Simulation summary

## IrCp(CO)2 adsorbed on Ir(111) precovered with 5.6 NH per nm², 1.61 nm² cell
rev-vdW-DF2 results
remark: the layer rearranges into a lower form than its reference; the layer has a lower arrangement that the search missed; the search may have missed a lower arrangement of the layer
shortest Ir-Ir bond length at the adsorbate/surface interface: 2.69 Å
nearest surface Ir distance from adsorbate C: 1.95 Å
maximum Ir–C bond distance in the adsorbate: 2.35 Å
adsorbate C–C bond length: 1.43 Å
C–O bond length in the adsorbate: 1.20 Å